In3AlP2Sb2 (Cm) was studied in LDA (remark: doubtful: it includes the strain energy of another functional's geometry), where its E_form equals -0.15 eV atom⁻¹.